crystal & space group & method & density [g/cm³] & cohesive energy E$_{c}$ [eV per atom] \\
\hline
Fe$_{2}$Ta$_{4}$O$_{13}$ & #15 & r2SCAN meta-GGA & 7.41 & 6.79 \\